Computed values

Q: What does PBEsol give for a delta′-dititanium nitride(110) slab (5.8 Å thick layer)?
A: The mean nearest-neighbour distance is 1.968 Å, the film thickness measured between the outermost atomic centers is 4.285 Å and the closest atom–atom distance is 1.905 Å.

Task: estimate the r²SCAN result for MgZn4CdO6 (P3m1, No. 156).
Answer: effective mass of electrons 0.21 m₀

Task: estimate the PBEsol result for a MnP-type zirconium monotelluride(001) slab (7.0 Å thick layer).
Answer: WF 3.90 eV

Q: What does HSE06 give for a lithium gallate(001) slab (I4_1/amd, No. 141) (4.3 Å thick layer)?
A: The ionisation energy is 6.87 eV.

Q: What does PW91 give for a Li4NiPdAs4(100) slab (C2/m, No. 12) (6.3 Å thick layer) (remark: doubtful: it includes the strain energy of another functional's geometry)?
A: The surface energy per unit area is 0.28 J m⁻².

Q: What does PBE+D3(BJ) give for niobium-site indium in NbMoS4 (P-6m2, No. 187) (substitution level 1/4)?
A: The electronic density of states near the Fermi level (within about 0.4 eV) is 0.281 states/eV per atom.

When SrO (Fm-3m) is measured, the band gap is 5.8 eV.
Q: What does AM05 give for B1 strontium oxide?
A: The theoretical largest spacing between adjacent energy levels near the Fermi level is 3.184 eV and the theoretical energy separation between the highest filled and lowest empty states is 3.184 eV.

Task: estimate the rev-vdW-DF2 result for MnNiTe2 (R3m).
Answer: magnetic moment per atom 0.84 μB per atom